Calculated properties

Task: estimate the r2SCAN+rVV10 result for MgLaNi2Bi2 in P-3m1 (remark: doubtful: it includes the strain energy of another functional's geometry).
Answer: energy of formation -0.43 eV per atom

Task: estimate the PBEsol result for full-Heusler TaRu$_{2}$Al.
Answer: energy of formation -0.72 eV per atom

Q: What does vdW-DF3-opt1 give for Ga$_{4}$NP$_{2}$As in P$\bar{4}$m2, No. 115 (remark: doubtful: it includes the strain energy of another functional's geometry)?
A: The energy of formation is -0.29 eV per atom.

Q: What does r2SCAN+rVV10 give for MgScCo2Ni2 in Imm2?
A: The energy of formation is -0.25 eV per atom.

Task: estimate the LDA result for ordered Hg$_{0.25}$Cd$_{0.75}$S$_{0.75}$Te$_{0.25}$ in R3m, No. 160 (remark: doubtful: it includes the strain energy of another functional's geometry).
Answer: energy of formation -0.48 eV per atom

Q: What does PBEsol give for LaBiSc2O6 in Imm2?
A: The energy of formation is -2.99 eV per atom.

Task: estimate the LDA result for AgZn$_{2}$InO$_{4}$ in I$\bar{4}$2m, No. 121.
Answer: energy of formation -1.47 eV per atom

Q: What does optB86b-vdW give for RhNiAl$_{2}$ in Pmma, No. 51?
A: The energy of formation is -0.85 eV per atom.

Task: estimate the HSE06 result for NbCo$_{2}$B$_{4}$ in Immm, No. 71.
Answer: energy of formation -0.41 eV per atom

Task: estimate the LAK result for CaMgLaGa in F$\bar{4}$3m, No. 216.
Answer: energy of formation -0.36 eV per atom

Task: estimate the SevenNet-l3i5 (machine-learned potential) result for Ga$_{3}$B$_{2}$As$_{5}$ in R3m, No. 160.
Answer: energy of formation -0.05 eV per atom

Task: estimate the LDA result for CuZnGa in P$\bar{6}$2m, No. 189 (remark: doubtful: it includes the strain energy of another functional's geometry).
Answer: energy of formation -0.02 eV per atom

Task: estimate the PET-OMAD-S+D3(BJ) (machine-learned potential) result for Na2BaSiSe4 in I-42m.
Answer: energy of formation -1.16 eV per atom

Q: What does r2SCAN give for FePt2Ni in P4/mmm?
A: The energy of formation is -0.31 eV per atom.

Task: estimate the PBEsol result for LaAsTe in P4/nmm, No. 129.
Answer: energy of formation -1.25 eV per atom

Q: What does PBEsol give for Ag$_{3}$Cu in P4/mmm, No. 123?
A: The energy of formation is 0.05 eV per atom.

Task: estimate the PBEsol result for Sr$_{5}$MgSeS$_{5}$ in Cm, No. 8.
Answer: energy of formation -2.01 eV per atom

Q: What does MS0 give for Sc$_{2}$Rh$_{4}$ZnGa in P4/mmm, No. 123 (remark: doubtful: it includes the strain energy of another functional's geometry)?
A: The energy of formation is -0.92 eV per atom.

Q: What does SevenNet-l3i5 (machine-learned potential) give for monoclinic K2SnHfTe3Se in Pm, #6?
A: The energy of formation is -0.89 eV per atom.

Task: estimate the WC result for Na$_{2}$NiPd$_{2}$Se$_{4}$ in Fmmm, No. 69 (remark: doubtful: it includes the strain energy of another functional's geometry).
Answer: energy of formation -0.54 eV per atom

Q: What does PET-OMat-S (machine-learned potential) give for Pt$_{5}$InP in P4/mmm, No. 123?
A: The energy of formation is -0.45 eV per atom.

Q: What does WC give for ordered Sr$_{0.5}$Ca$_{0.5}$S in R$\bar{3}$m, No. 166 (remark: doubtful: it includes the strain energy of another functional's geometry)?
A: The energy of formation is -2.22 eV per atom.

Q: What does PBEsol give for Y$_{5}$Pb$_{2}$O$_{12}$ in C2/m, No. 12?
A: The energy of formation is -2.59 eV per atom.

Q: What does HSE06 give for RbCu2VS4 in Ama2?
A: The energy of formation is -0.96 eV per atom.

Q: What does r2SCAN give for ordered In$_{0.5}$Al$_{1.5}$NAs in Cm, No. 8?
A: The energy of formation is -0.46 eV per atom.

Task: estimate the HSE06 result for ordered LaMo$_{0.5}$W$_{0.5}$N$_{3}$ in Pm, No. 6.
Answer: energy of formation -0.96 eV per atom

Q: What does HSE06 give for CaPdNiP2 in I-4m2?
A: The energy of formation is -0.89 eV per atom.

Q: What does SOGGA give for Al$_{2}$ScSn in P4/mmm, No. 123?
A: The energy of formation is -0.41 eV per atom.

Task: estimate the r2SCAN result for ordered Al$_{0.75}$Ga$_{0.25}$Se$_{0.5}$S$_{0.5}$ in Pm, No. 6 (remark: doubtful: it includes the strain energy of another functional's geometry).
Answer: energy of formation -0.88 eV per atom

Q: What does LDA give for RbIF2 in P63/mmc?
A: The energy of formation is -2.14 eV per atom.

Q: What does HSE06 give for MgScRuCu in F$\bar{4}$3m, No. 216?
A: The energy of formation is -0.29 eV per atom.

Q: What does HSE06 give for CaMn$_{2}$Bi$_{2}$ in P$\bar{3}$m1, No. 164 (remark: not the ground state)?
A: The energy of formation is -0.44 eV per atom.